First-principles data

Task: estimate the DFT-r2SCAN result for Th2Fe15Al2 in R-3m.
Answer: volumetric mass density 8.26 g/cm³, decomposition energy ΔE_d (compound minus competing phases) 51 meV/atom, atomisation energy per atom 4.72 eV atom⁻¹ and density of states at the Fermi level 0.76 per eV per atom

Q: What does DFT-r2SCAN give for trigonal V2GdK2RbO8 in #164?
A: The volumetric mass density is 3.86 g/cm³, the decomposition energy ΔE_d (compound minus competing phases) is 2 meV/atom and the atomisation energy per atom is 5.53 eV atom⁻¹.

Task: estimate the DFT-r2SCAN result for Li8SnSi in I41/a.
Answer: volumetric mass density 2.00 g/cm³, decomposition energy ΔE_d (compound minus competing phases) 26 meV/atom, atomisation energy per atom 2.35 eV atom⁻¹ and density of states at the Fermi level 0.13 per eV per atom

Task: estimate the r2SCAN+rVV10 result for rhombohedral CsNO3 (cesium nitrate) in #166 (no spin).
Answer: volumetric mass density 3.51 g/cm³ and atomisation energy per atom 3.92 eV atom⁻¹
In experiments on CsNO3 (P31), the density is 3.69 g/cm³ (298 K).

Task: estimate the DFT-r2SCAN result for CuGe4P3 in Pc.
Answer: volumetric mass density 4.64 g/cm³, decomposition energy ΔE_d (compound minus competing phases) 2 meV/atom and atomisation energy per atom 3.80 eV atom⁻¹

Q: What does r2SCAN+rVV10 give for monoclinic Ag4Cs3C16Cl7 in #6?
A: The volumetric mass density is 4.01 g/cm³, the decomposition energy ΔE_d (compound minus competing phases) is 43 meV/atom, the atomisation energy per atom is 5.53 eV atom⁻¹ and the density of states at the Fermi level is 0.00 per eV per atom.

Task: estimate the DFT-r2SCAN result for marcasite lithium superoxide in #58.
Answer: volumetric mass density 2.41 g/cm³, decomposition energy ΔE_d (compound minus competing phases) 41 meV/atom and atomisation energy per atom 3.41 eV atom⁻¹

Task: estimate the r2SCAN+rVV10 result for tetragonal Ba2MgBiN (barium magnesium bismuth nitride) in #123.
Answer: volumetric mass density 6.10 g/cm³, decomposition energy ΔE_d (compound minus competing phases) 253 meV/atom, atomisation energy per atom 3.54 eV atom⁻¹ and density of states at the Fermi level 0.08 per eV per atom

Task: estimate the r2SCAN+U result for CoV2O6 in C2/c.
Answer: volumetric mass density 4.57 g/cm³ and decomposition energy ΔE_d (compound minus competing phases) 11 meV/atom

Q: What does DFT-r2SCAN give for Th2CN in I41/amd?
A: The volumetric mass density is 11.06 g/cm³, the atomisation energy per atom is 7.17 eV atom⁻¹ and the density of states at the Fermi level is 0.33 per eV per atom.

Task: estimate the DFT-PBE result for cubic TmP (thulium phosphide) in #225.
Answer: volumetric mass density 7.64 g/cm³ and density of states at the Fermi level 0.10 per eV per atom
In experiments on it, the density is 7.669 g/cm³ (X-ray).

Q: What does r2SCAN+rVV10 give for tetragonal K2BaSnTe4 (potassium barium tin telluride) in #121?
A: The volumetric mass density is 4.77 g/cm³, the decomposition energy ΔE_d (compound minus competing phases) is 2 meV/atom and the atomisation energy per atom is 3.35 eV atom⁻¹.
In experiments on K2BaSnTe4 (cubic), the density is 4.745 g/cm³ (single crystal, calculated from X-ray cell).